First-principles data

formula; functional; nearest-neighbour Mo_ads–Si_surf distance [angstrom]; minimum Mo(ads)-Mo(surf) bond distance [angstrom]; nearest-neighbour C_ads–Si_surf distance [angstrom]; maximum Mo-C bond length within the adsorbate [angstrom]; d_max(C-C) within the adsorbate [angstrom]
Mo(cyclo[CCHCHCHCH]) adsorbed on Si-terminated hexagonal MoSi2(10-11); rev-vdW-DF2; 2.46; 2.86; 1.87; 2.37; 1.46